DFT results

Calculations on Nb3Au in Pm-3n, #223 with DFT (r2SCAN) yield a niobium 4d occupation number per atom of 4.3, a niobium 4d band centre (filled states only, Fermi level at zero) of -2.08 eV, a gold 5d occupation number per atom of 9.4 and a gold 5d band centre (filled states only, Fermi level at zero) of -5.71 eV.

With DFT (r2SCAN), we obtain for PrMgSn in I4/mmm an intensity reflection coefficient at 450 nm of 44 %, an intensity reflection coefficient at 550 nm of 44 %, an intensity reflection coefficient at 633 nm of 44 % and an intensity reflection coefficient at 650 nm of 44 %.

Calculations on ScTi2Ir3 in P4/mmm with DFT (r2SCAN) yield an electric field gradient (EFG) Vzz at scandium nuclei of -2.52 ×10²¹ V/m², an EFG asymmetry parameter η at the Sc site of 0.00, an abs(CQ) for Sc of 13.4 MHz, a highest Sc NQR frequency of 2.87 MHz, an electric field gradient (EFG) Vzz at titanium nuclei of 0.60 ×10²¹ V/m² and an EFG asymmetry parameter η at the Ti site of 0.00.

Calculations on K2HfTeSe2 in Cmcm, #63 with hybrid DFT (HSE06) yield a computed band-gap energy of 1.74 eV.

Calculations on Ti3Ir2Zn3 in P-62m, #189 with DFT (r2SCAN) yield a ⟨q_Bader⟩(Ti) of 1.44 e, a ⟨q_Bader⟩(Ir) of -1.79 e and a ⟨q_Bader⟩(Zn) of -0.25 e.

Calculations on CuMg2InSe4 in Cm, #8 with r2SCAN+rVV10 yield a G of 18.2 GPa, an E-modulus of 49.3 GPa, a Poisson coefficient of 0.35, a mass per unit volume of 4.48 g cm⁻³, a bulk modulus −V(∂P/∂V) of 55.2 GPa and an AU of 0.17.

With DFT (r2SCAN), we obtain for Hf6CoZn2 in P-62m, #189 an E_f of -0.17 eV per atom.

With DFT (r2SCAN), we obtain for CsGdW2O8 in P-3m1, #164 a net magnetic moment μ of 0.58 μB per atom.

With DFT (r2SCAN), we obtain for Sr2Pd3ZnAl4 in P-4m2, #115 an interband ε2 at 3 eV of 4.3 and an interband ε2 at 5 eV of 5.1.

With r2SCAN+rVV10, we obtain for K2Ag2HfS4 in C222, #21 an abs(CQ) for Hf of 190 MHz, a highest Hf NQR frequency of 40.0 MHz, an electric field gradient (EFG) Vzz at sulfur nuclei of 5.66 ×10²¹ V/m², an EFG asymmetry parameter η at the S site of 0.59, an abs(CQ) for S of 9.50 MHz and a highest S NQR frequency of 5.02 MHz.

Calculations on AgCu3Cl4 in I-42m, #121 with DFT (r2SCAN) yield a conduction-band effective mass of 0.29 m0.

With DFT (r2SCAN), we obtain for HoCoC in P42/mmc, #131 a compression modulus of 141 GPa.

Calculations on CsAl(SeO4)2 in C2/m, #12 with DFT (r2SCAN) yield a r2SCAN gap without SOC of 4.31 eV.

Calculations on Sr2PtGa7 in P-4m2, #115 with DFT (r2SCAN) yield an intensity reflection coefficient at 450 nm of 58 %, an intensity reflection coefficient at 550 nm of 62 %, an intensity reflection coefficient at 633 nm of 59 % and an intensity reflection coefficient at 650 nm of 58 %.

Calculations on Hf3Fe4Ge4 in Immm, #71 with DFT (r2SCAN) yield a maximum spin moment within an atomic sphere of 2.39 Bohr magnetons, an average spin splitting in the highest 1 eV of occupied states of 0.072 eV, a mean spin-splitting energy over the first 1 eV of the unoccupied bands of 0.086 eV, a highest degree of spin polarisation of an electric current of 25 % and an altermagnetic stabilisation energy, min E_other − min EAM of 12 meV per magnetic atom.

With DFT (r2SCAN), we obtain for PbNb(PO4)2 in C2/m an electric field gradient (EFG) Vzz at phosphorus nuclei of -3.32 ×10²¹ V/m² and an EFG asymmetry parameter η at the P site of 0.58.